Simulation summary

Y₂SbO₂ (space group I4/mmm)
functional: DFT (PBEsol)
volume: 19.1 Å³/atom